Crystal; Space group; Case; Method; Remark; Result
hexagonal close-packed osmium; -; -; PBEsol + Boltzmann transport; -; "electron mean free path at 295 K, as ρλ over the phonon-limited resistivity (along a) 8.20 nm; electron mean free path at 295 K, as ρλ over the phonon-limited resistivity (along c) 8.14 nm; current-weighted electron mean free path at 295 K (along a) 8.93 nm; current-weighted electron mean free path at 295 K (along c) 8.73 nm"
wurtzite GaN; P63mc; interstitial O, net spin 1 μB at charge -1 and 0 μB at charge -2, in a metastable form at charge -2; HSE06; "one charge is never the lowest (negative U); such barriers missed their lab check, and real ones can be far lower"; "classical capture barrier from the configuration-coordinate curves (electron capture at charge -1) 0.10 eV; Marcus capture barrier (electron capture at charge -1) 0.08 eV; Marcus capture barrier (hole capture at charge -2) 0.32 eV"
hafnon (hafnium orthosilicate); -; nearest-neighbor H(i)–Ti(Hf) pair, charge +1, C1 symmetry, local vibrational mode: the 4th highest of 4, in a phonon gap; r²SCAN; its lab check passed, but had no case like this; harmonic wavenumber 741 cm-1
isolated neutral Si–Ga diatomic system; -; collision: head-on, energy: CM frame, electronic state: lowest found; scalar-relativistic MP2; not checked against measurements; distance of closest approach (at 3000 eV) 0.3152 Å
AlHBr2 adsorbed on the Al-terminated (110) surface of γ-TiAl; -; -; detailed balance with unit sticking on rev-vdW-DF2; this method missed its lab check on binding energies; "log10 of the desorption rate constant in s⁻¹ (200 °C) -4.4; log10 of the desorption rate constant in s⁻¹ (300 °C) -0.6; log10 of the desorption rate constant in s⁻¹ (400 °C) 1.9"
R3m InGaZnO4 with 11.1% of the Ga atoms replaced by Si (1.4×10²¹ cm⁻³); -; crystal with separate Ga and Zn layers, neutral dopants in a periodic supercell, undoped r2SCAN lattice parameters, without SOC; HSE06 on r2SCAN geometries; not checked against measurements; "Fermi level above the conduction band edge (undoped host with as many electrons in rigid bands) 1.329 eV; density of states at the Fermi level (undoped host with as many electrons in rigid bands) 2e+21 per eV per cm³"
aluminum antimonide; -; H(i), q = -1, defect density 1×10²⁰ cm⁻³, RTA at 300 K, without phonon-carrier scattering; PBEsol (partly with r2SCAN force constants) + T-matrix and Boltzmann transport; "the same calculation in r2SCAN missed its lab check on dopants that give free carriers; the defect's scattering is probably a little low"; "phonon frequency (below which 50% of the heat is carried) 1.0 THz; phonon mean free path (below which 50% of the heat is carried) 680 nm"
ruthenium metal; P63/mmc; Re_Ru at the (0001) I1 stacking fault; r²SCAN; "not checked against measurements; the reference site may not be converged"; "segregation energy (on the site nearest the fault plane, negative if bound) 0.019 eV; segregation energy (on the lowest site near the fault, negative if bound) -0.026 eV"
isolated neutral Zr–Pb diatomic system; -; lowest state identified, spin-unrestricted SCF; scalar-relativistic CCSD(T); "less sure, as one determinant describes the pair poorly; unlike r2SCAN's"; net number of unpaired spins (1.8 Å apart) 0.00
gaseous IrI4⁺; -; singlet, cation of: iridium tetraiodide; B2GP-PLYP-D3(BJ)//ωB97X-D3(BJ); -; electronic energy of the triplet relative to the singlet 0.54 eV
amorphous HfO2 with 6.7 OH per nm²; -; "reaction O-H* + Hf(NMe2)4 → O-Hf(NMe2)3* + HNMe2 (Hf(NMe2)4 = tetrakis(dimethylamido)hafnium) at a full inhibitor layer of methanesulfonic acid (bound by MeSO3H + OH* → CH3SO3* + H2O; 4.2 per nm²), less one molecule per cell,, 1.19 nm² cell"; optB88-vdW//r2SCAN+rVV10; "not checked against measurements; one patch of a glass that a learned potential made; the reference layer relaxed to a lower form"; reaction energy (from the separated reactants to the adsorbed products) -0.82 eV
gaseous SeCl(OMe); -; name: chloro(methoxo)selenium; ωB97X-D3(BJ); -; "Hirshfeld charge on the Se atom 0.20 e; Hirshfeld charge on the Cl atom -0.12 e; Hirshfeld charge on the methoxo ligand -0.09 e"
5-atom Au cluster adsorbed on Si(111) whose top Si atoms each carry one CH3; -; energetically best mounded or standing shape; r2SCAN+rVV10; the program warned about an electronic state; "shortest Au-Au distance within the cluster 2.60 Å; shortest distance to a surface H atom 2.42 Å; net Bader charge on the cluster -0.08 e; net Hirshfeld spin moment on the cluster 0.8 μB; adhesion energy against the free cluster frozen in this shape (positive if bound) 0.83 eV"
Al(CH3CH(CH2)CH3)2Cp adsorbed on Al/Co-terminated CoAl(110); -; -; RPBE//rev-vdW-DF2; the same calculation in rev-vdW-DF2 missed its lab check; "formation energy (against Al(CH3CH(CH2)CH3)2Cp(g)) -0.39 eV; formation energy (against Al(s), CH4(g) and H2(g)) 12.47 eV"
aqueous GeH(GeH3)2–H + H2O reaction (Ge–H cleavage, germanium cluster model); -; 1 further explicit water, in pure water, direct path with no adduct; PBE0-D3(BJ)/SMD//B3LYP-D4; this method missed its lab check; "Gibbs energy of the reactant complex relative to the separated reactants (25 °C) 16.4 kJ/mol; Gibbs energy of the transition state relative to the separated reactants (Ge-O forms, Ge-H breaks and H transfer, 25 °C) 205.3 kJ/mol; Gibbs energy of the product complex relative to the separated reactants (25 °C) 27.2 kJ/mol"
gas-phase fragmentation of SnF(NH2)3⁺ to F⁺ and neutral Sn(NH2)3; -; -; ωB97M-V//ωB97X-D3(BJ); not checked against measurements; dissociation energy at 0 K 13.47 eV
bare NiAl(110); -; "N atom (bonded to 2 C and Hf; one of 2 alike) of intact adsorbed Hf(NMe2)4, coverage 1.08 per nm²"; r2SCAN ΔSCF on r2SCAN+rVV10 geometries; "its lab check passed, but had no case like this; the hole is probably overscreened in this small cell"; core-level N 1s binding energy (from the Fermi level, calibrated to one measured line) 398.11 eV
CH3C(C)CH2* → CH3C(C)CH* + H* on Rh(111); -; -; optB88-vdW//rev-vdW-DF2; not checked against measurements; reaction energy (each species adsorbed separately) 0.09 eV
the gas-phase reaction NiCl2(thf) → NiCl2 + THF; -; thf: tetrahydrofuran; CCSD(T)//PBE0-D3(BJ); the program warned about an electronic state; bond dissociation enthalpy at 298 K 123.5 kJ/mol
bixbyite In2O3; Ia-3; Sr on In's site, S6-symmetric In site, charge -1, no free-carrier scattering, 1e20 defects/cm³; PBEsol (partly with r2SCAN force constants) + T-matrix and Boltzmann transport; "the same calculation in r2SCAN missed its lab check on dopants that give free carriers; the defect's scattering is probably a little low"; lattice thermal conductivity at 300 K (with only the defect's force-constant change) 11.2 W/(m K)
the reaction cyclo[C(O)CH2CHCHCHCH2CH2CH]* → cyclo[C(O)CH2CHCHCHCHCH2CH]* + H* on Cu(111); -; -; optB88-vdW//rev-vdW-DF2; the same calculation in rev-vdW-DF2 missed its lab check; activation barrier from the adsorbed reactant 0.84 eV
gaseous AlMe(OH2); -; name: aqua(methyl)aluminium; B2GP-PLYP-D3(BJ)//ωB97X-D3(BJ); not checked against measurements; "vertical ionization energy 6.76 eV; adiabatic ionization energy 6.44 eV"
a parallel bilayer of WS2 midway between AbA BcB and AbA CaC stacking; -; at -4% biaxial strain, sites lettered from the bottom, anions in capitals; LDA; not checked against measurements; "energy relative to AbA BcB stacking 14.52 meV per unit cell; interlayer spacing between the facing atomic planes 3.142 Å"
H atom in an interstitial position near the boundary between nitrided SiO2 and 4H-SiC polar faces; -; SiO2/Si-face 4H-SiC(0001) after nitridation, within the amorphous SiO2 layer 3.5 Å from interface 1, q = +1: bound to 1 C, q = -1: bound to 1 Si; TASK; "one site in one model; a metastable level in HSE06; its depth differs with its charge; the same calculation in HSE06 missed its lab check"; transition level above valence band of 4H-SiC (0/-1) 0.63 eV